First-principles data

DFT (PBEsol) predicts that the (211) facet of VNiBe₂ (Fm3̄m) has a work function of 4.51 eV.
DFT (r2SCAN) gives the (100) facet of Ti₃TaO₈ (P4̄m2) a work function of 3.84 eV.
DFT (r2SCAN) predicts that the (001) surface of Zr5Cu4 (I4/mmm) has a work function of 3.94 eV.
DFT (r2SCAN) predicts that the (112) surface of Pt2HgCd (I4/mmm) has a work function of 4.77 eV.
DFT (r2SCAN) predicts that the (0001) facet of Na₃Ti₄O₈ (R3̄m) has a work function of 2.58 eV.
DFT (PBEsol) predicts that the (0001) surface of Tm5Pb3Ge (P63/mcm) has a work function of 3.25 eV.
DFT (r2SCAN) gives the (110) surface of AuCu3-type ScIn3 (Pm-3m) a work function of 3.99 eV.
DFT (PBEsol) gives the (001) facet of Co₂InP (Pmmn) (treated as non-magnetic) a work function of 3.62 eV.
r2SCAN+rVV10 predicts that the (10-10) surface of KTaSe3 (P63/mmc) has a work function of 4.69 eV.
DFT (r2SCAN) gives the (101) facet of ScMnPd₂ (P4/mmm) a work function of 3.95 eV.
DFT (r2SCAN) predicts that the (102) facet of gamma-TiCu has a work function of 4.24 eV.
r2SCAN+rVV10 gives the (010) surface of Ag4Br (Cmcm) a work function of 5.60 eV.
DFT (r2SCAN) gives the (001) facet of La₂Nb₁₂W₃O₃₇ (C2/m) a work function of 2.95 eV.
DFT (r2SCAN) predicts that the (001) facet of Hf₂TaAl (Cmcm) has a work function of 4.36 eV.
DFT (r2SCAN) gives the (11-20) surface of YGaAl (P63/mmc) a work function of 4.27 eV.
DFT (r2SCAN) gives the (11-23) surface of Ca2Rh3Sb (R-3m) a work function of 3.58 eV.
DFT (r2SCAN) gives the (210) facet of CsCl-type LiAg (Pm3̄m) a work function of 3.30 eV.
DFT (PBEsol) predicts that the (0001) facet of K₃C₄S (R3̄m) has a work function of 2.66 eV.
DFT (r2SCAN) predicts that the (112) facet of HfTaAl₆ (P4/mmm) has a work function of 4.13 eV.
DFT (r2SCAN) gives the (001) facet of TiNb₂Cu (P4/nmm) a work function of 4.38 eV.
DFT (r2SCAN) gives the (110) facet of L10 NiCu a work function of 4.81 eV.
r2SCAN+rVV10 predicts that the (211) surface of Bi2Sb (I4/mmm) has a work function of 4.15 eV.
DFT (r2SCAN) gives the (112̄2) facet of BaAg₂ (P6/mmm) a work function of 2.64 eV.
DFT (r2SCAN) gives the (101̄4) facet of ScW₂C₃ (P6₃/mmc) a work function of 4.26 eV.
DFT (r2SCAN) gives the (010) facet of Pd₃Zn₂ (Cmmm) a work function of 4.62 eV.
r2SCAN+rVV10 predicts that the (150) facet of YCuSi₂ (Cmcm) has a work function of 4.14 eV.
DFT (PBEsol) predicts that the (102) facet of Ca₅Sm₂Rh (P2₁/m) has a work function of 2.79 eV.
r2SCAN+D4 predicts that the (01-18) surface of Hf4Ta2C5 (R-3m) has a work function of 3.66 eV.
r2SCAN+rVV10 predicts that the (112) facet of ordered ScGa₀.₅Al₂.₅ (P4/mmm) has a work function of 4.36 eV.
DFT (r2SCAN) gives the (10-12) surface of Ti2VMoC4 (P63/mmc) a work function of 4.24 eV.
DFT (r2SCAN) predicts that the (106) surface of Nb3W (P4/mmm) has a work function of 4.63 eV.
DFT (r2SCAN) gives the (112) surface of CoNiBe2 (I4/mmm) (no spin) a work function of 4.57 eV.